Computed values

Task: estimate the the study of a defect (r²SCAN+rVV10, against HSE06's band edges) result for Pd on Ag's site in AgCdBeAlS4 (I-4).
Answer: defect formation energy E_f (E_F at midgap, most favorable chemical potentials) 1.06 eV

Q: What does DFT-r2SCAN give for Rh2RaP4 (I4/mmm)?
A: The ρ is 6.81 g/cc, the ΔE vs. competing phases is 72 meV per atom, the cohesive energy of the solid is 4.51 eV/atom and the DOS at the Fermi level is 0.45 per eV per atom.

Task: estimate the r²SCAN+rVV10 result for CsLi4AlAs2S (Ibam).
Answer: ρ 3.32 g/cc, ΔE vs. competing phases 15 meV per atom and cohesive energy of the solid 3.26 eV/atom

Q: What does DFT-r2SCAN give for Ru6BaO12 (P4/n)?
A: The mean atomic volume is 12.2 Å^3/atom.

Task: estimate the DFT-r2SCAN result for the (102) Al3CoTi2 surface (P4/mmm).
Answer: γ_surf 2.02 J/m2

Task: estimate the r²SCAN+rVV10 result for CoTi6Si2 (P-62m).
Answer: G 89 GPa and E 223 GPa

Q: What does DFT-r2SCAN give for Ta2WN5 (C2/m)?
A: The E_form is -0.95 eV/atom.

Task: estimate the DFT-r2SCAN result for Cs7AuSn8I8O48 (C2).
Answer: net spin moment 0.00 μ_B/atom

Q: What does r²SCAN+rVV10 give for In2SeS2 (P-3m1)?
A: The net spin moment is 0.00 μ_B/atom.

Task: estimate the DFT-PBEsol result for PtLa (P63/mmc).
Answer: incompressibility 93 GPa

Q: What does RPBE give for the (001) Mn4MgN5 surface (I4/m) (slab: large)?
A: The RPBE-calculated hydrogen adsorption energy ΔE_H* is -0.20 eV.

Q: What does DFT-r2SCAN give for Ga15V47TiBC16 (P1)?
A: The theoretical band gap is 0.00 eV.